DFT results

Task: estimate the DFT-r2SCAN result for an Er-on-Hf substitution in ordered Hf0.5Zr0.5O2 (P21, no. 4) (ordered alloy).
Answer: net atomic charge of Er from Bader analysis, defect charge state +1 2.19 e and net atomic charge of Er from Bader analysis, defect charge state -1 2.21 e

Task: estimate the DFT-r2SCAN result for an Er-on-C substitution in Si2CN4 (silicon carbodiimide nitride) (Aea2, no. 41) (remark: this charge state isn't settled).
Answer: net atomic charge of Er from Bader analysis, defect charge state +3 2.04 e, net atomic charge of Er from Bader analysis, defect charge state +2 2.04 e, net atomic charge of Er from Bader analysis, defect charge state +1 1.99 e, net atomic charge of Er from Bader analysis, defect charge state 0 1.95 e, net atomic charge of Er from Bader analysis, defect charge state -1 1.99 e and net atomic charge of Er from Bader analysis, defect charge state -2 2.03 e